With MACE-MPA-0 (machine-learned potential), we obtain for BaAg₂SnTe₂SSe (#1) an atomic volume of 31 Å³ per atom.
With DFT-PBEsol, we obtain for V₄NiRh₃ (#38) an atomic volume of 13 Å³ per atom.
With HSE12, we obtain for the (010) surface plane of MgCdSSe (#6) (6.2 Å thick layer) a calculated energy band gap of 3.5 eV.
With MS-PBEl, we obtain for SrPd2Sb (Pnma) (remark: doubtful: it includes the strain energy of another functional's geometry) a ΔEf of -0.8 eV/atom.